First-principles data

## monoclinic CoAl3Ca4O10 [C2]
HSE06 results
magnetization M: 0.1 Bohr magnetons per atom

## monoclinic Al2SrBa2As4 [C2/m]
r2SCAN results
electron effective mass: 0.32 m₀

## SrO4I2 [Ccce]
HSE06+D3 results
remark: without LO-TO splitting
maximum zone-center phonon frequency (no LO-TO splitting): 764 cm-1

## rhombohedral AuKICl [R3m]
optPBE-vdW results
remark: doubtful: it relaxed to a cell whose proportions differ from the given one's by over 8%
computed minimum direct energy gap: 2.887 eV

## rhombohedral ZnFeLu2O6 [R-3]
r2SCAN results
computed bandgap energy: 0.0 eV

## rhombohedral Zn2CdMg2Te5 [R3m]
PBEsol0 results
computed bandgap energy: 2.8 eV

## monoclinic YLaAg2Se4 [P2/m]
r2SCAN results
remark: doubtful
harmonic mean of the directional hole effective masses: 0.532 m₀

## tetragonal Cu2Pt5Pd [I4/mmm]
HSE12s results
volume: 14 Å³ per atom

## cubic InCu4Sc [F-43m]
r2SCAN results
computed bandgap energy: 0.0 eV

## AlGeO3 [P-31m]
PET-MAD-S 1.6 (machine-learned potential) results
bulk modulus K: 134 GPa

## tetragonal Rh3Pt [P4/mmm]
r2SCAN results
volume: 14 Å³ per atom

## Au5AgAl [P4/mmm]
PBEsol results
bulk modulus K: 141 GPa

## tetragonal AlGa2ZnCa [I-4m2], (001) in-plane biaxial strain of -1.5%
PBEsol results
density of states within about 0.2 eV of the Fermi energy: 0.198 states/eV per atom
energy difference ΔE with respect to the unstrained lattice: 3.734 meV per atom
average in-plane stress (tensile positive): -2.171 GPa

## tetragonal In4CuPt [I422]
PBEsol results
formation energy from the elements: -0.2 eV per atom

## tetragonal PtCaN [P42/mmc]
PBEsol results
Hill-averaged Poisson ratio: 0.300
aggregate compressional wave velocity VP: 4.768 km/s
S-wave velocity of the polycrystalline material: 2.549 km/s
Debye temperature from elastic constants: 333.4 K

## rhombohedral Zn2CdMg2S5 [R3m]
DD-RSH-CAM+SOC results
computed bandgap energy: 3.7 eV

## Ba2GeO4 [I4/mmm]
PBEsol results
volume: 15 Å³ per atom

## triclinic GaLa3Sc4O12 [P-1]
r2SCAN results
formation energy from the elements: -3.4 eV per atom

## trigonal InLiTe2 [P-3m1]
LDA results
remark: doubtful: the gap is so narrow that the bands may be crossed or inverted
computed minimum direct energy gap: 0.892 eV
experiment: InLiTe2 (tetragonal, I-42d): band gap = 1.5 eV (direct)

## rhombohedral InNa2CsCl6 [R3]
PBEsol results
remark: without LO-TO splitting
maximum zone-center phonon frequency (no LO-TO splitting): 263 cm-1

## tetragonal Ti4Sr3BaO12 [P4/mmm]
rigid-ion Morse (force field) results
volume: 12 Å³ per atom

## Ir2RhAl3 [Cmmm], +2% biaxial strain in the (001) plane, other dimensions held
HSE06 results
remark: without LO-TO splitting
maximum zone-center phonon frequency (no LO-TO splitting): 346 cm-1

## hexagonal Ni2Nb [P6/mmm]
r2SCAN+rVV10 results
formation energy from the elements: -0.1 eV per atom

## trigonal Al9RhMo2 [P312]
r2SCAN results
formation energy from the elements: -0.3 eV per atom